Calculated properties

Compound & Case & Functional & Remark & Transition level above valence band of amorphous InGaZnO4 (+2/+1) [eV] \\
\hline
N on O's site near the interface of amorphous SiO2 on amorphous InGaZnO4 & 2.5 Å into the amorphous InGaZnO4 from interface 1, at a site bonded to 1 Ga + 1 In + 1 Zn & TASK & one site in one model; a metastable level in HSE06; includes a wider rearrangement of the stack; not converged with the cell's size; the same calculation in HSE06 missed its lab check & 1.45 \\